Compound, Space group, Case, Method, Calculated energy band gap [eV]
Co2YSi2, "I4/mmm, No. 139", lattice parameters set to CaCo2Si2 values, HSE06 hybrid DFT, 0.00